hydroxylated α-cristobalite SiO2(101) (single silanols, 4.9 OH/nm²), reaction Sn-O-H* + Ti(OMe)4 → Sn-O-Ti(OMe)3* + MeOH (next cycle's ligand exchange; following O-H* + SnCl4 → O-SnCl3* + HCl and then O-SnCl3* + H2O → O-SnCl2(OH)* + HCl and then O-SnCl2(OH)* + H2O → O-SnCl(OH)2* + HCl and then O-SnCl(OH)2* + H2O → O-Sn(OH)3* + HCl; the grafted Sn is bonded to one O and one OH of the surface), 1.63 nm² supercell | transition-state theory on HSE06-D3(BJ)//r2SCAN+rVV10 (remark: r2SCAN+rVV10 missed its lab check on barriers; a lower path may exist; other bonds change too; the products lie above the transition state; the starting surface has a lower form) | base-10 logarithm of the forward reaction rate constant (s⁻¹) from the adsorbed complex at 100 °C: 2.2 | base-10 logarithm of the forward reaction rate constant (s⁻¹) from the adsorbed complex at 200 °C: 4.3 | base-10 logarithm of the forward reaction rate constant (s⁻¹) from the adsorbed complex at 300 °C: 5.7 | base-10 logarithm of the forward reaction rate constant (s⁻¹) from the adsorbed complex at 400 °C: 6.7